silica (space group Pccn, orthorhombic), +1% biaxial strain in the (100) plane by DFT (PBEsol) -> electron effective mass 0.51 m_e [lab value: SiO2 (amorphous): electron mass 0.5 m_e (film, tunnelling effective mass, thermally grown thin oxide, Fowler-Nordheim tunnelling)]